When Ge5Si7 (Cm) (-0.5% biaxial strain in the (001) plane) is calculated with MACE-MPA-0 (machine-learned potential), the energy relative to the unstrained cell is 0.435 meV/atom and the mean in-plane stress, positive in tension is -0.649 GPa.

We ran PET-OMat-S (machine-learned potential) on GeSi2N4 (P21/m) (+1% uniaxial strain along [010]) and found that its energy relative to the unstrained cell is 1.608 meV/atom and its uniaxial stress, positive in tension is 4.352 GPa.

When lonsdaleite Ge (+3.6% biaxial strain in the (0001) plane, other dimensions held) is calculated with PBEsol, the energy relative to the unstrained cell is 29.30 meV/atom and the mean in-plane stress, positive in tension is 5.319 GPa.

We ran PBE on AlBN2 (P-4m2) (-1% biaxial strain in the (100) plane) and found that its energy relative to the unstrained cell is 3.505 meV/atom and its mean in-plane stress, positive in tension is -6.692 GPa.

We ran SevenNet-0 (machine-learned potential) on monoclinic CoSb2 (P21/c) (+1.2% uniaxial strain along [100]) and found that its energy relative to the unstrained cell is 0.706 meV/atom and its uniaxial stress, positive in tension is 0.885 GPa.

When HfNbCrN3 (P3m1) (+2% uniaxial strain along [0001], other dimensions held) is calculated with SevenNet-l3i5 (machine-learned potential), the energy relative to the unstrained cell is 2.874 meV/atom and the uniaxial stress, positive in tension is 4.355 GPa.

When In6Ga6TeS2Se9 (P31m) (+3.6% biaxial strain in the (0001) plane) is calculated with PBE+D3(BJ), the energy relative to the unstrained cell is 16.98 meV/atom and the mean in-plane stress, positive in tension is 2.595 GPa.

When BaSrTi2O6 (P4/mmm) (+1.2% biaxial strain in the (100) plane) is calculated with PET-OMAD-S (machine-learned potential), the energy relative to the unstrained cell is 3.613 meV/atom and the mean in-plane stress, positive in tension is 3.890 GPa.

When CoFeB (Ima2) (+1.6% biaxial strain in the (001) plane, other dimensions held) is calculated with PBEsol (remark: doubtful), the energy relative to the unstrained cell is 8.032 meV/atom.

When rock-salt PbSe (Fm-3m) (+0.8% biaxial strain in the (001) plane) is calculated with PET-OMat-S (machine-learned potential), the energy relative to the unstrained cell is 1.335 meV/atom and the mean in-plane stress, positive in tension is 0.879 GPa.

When Pb6SeTe5 (P-3m1) (+1% uniaxial strain along [11-20]) is calculated with SevenNet-l3i5 (machine-learned potential), the energy relative to the unstrained cell is 0.432 meV/atom and the uniaxial stress, positive in tension is 0.402 GPa.

We ran PBEsol on rock-salt BaTe (-4.5% uniaxial strain along [111]) and found that its energy relative to the unstrained cell is 7.557 meV/atom and its uniaxial stress, positive in tension is -1.194 GPa.

We ran PET-OMat-S (machine-learned potential) on Ba2TiOF6 (Cc) (+3% uniaxial strain along [010]) and found that its energy relative to the unstrained cell is 2.385 meV/atom and its uniaxial stress, positive in tension is 1.534 GPa.

When TaNbO5 (Pmn21) (-3% uniaxial strain along [001]) is calculated with r2SCAN, the energy relative to the unstrained cell is 9.352 meV/atom and the uniaxial stress, positive in tension is -6.973 GPa.

When ordered In0.5Ga1.5O3 (Cm) (-1% uniaxial strain along [001]) is calculated with PET-OMat-S (machine-learned potential), the energy relative to the unstrained cell is 0.456 meV/atom and the uniaxial stress, positive in tension is -0.940 GPa.

We ran PBE on Ga2Al3P3As2 (R3m) (+2.25% uniaxial strain along [0001]) and found that its energy relative to the unstrained cell is 4.547 meV/atom and its uniaxial stress, positive in tension is 3.014 GPa.